Computed values

Within r2SCAN+U, Ruddlesden–Popper Sr3V2O7 (remark: not an altermagnet) is found to have a degree of spin polarisation of a current flowing in the best direction of 0.00 %, a largest altermagnetic splitting between spin-up and spin-down bands of 0.00 eV and an average altermagnetic spin splitting of 0.000 eV.
Ce2Cu2Hg (Cmmm) was studied in r2SCAN (remark: not an altermagnet), where its degree of spin polarisation of a current flowing in the best direction equals 0.00 %, its largest altermagnetic splitting between spin-up and spin-down bands equals 0.00 eV and its average altermagnetic spin splitting equals 0.000 eV.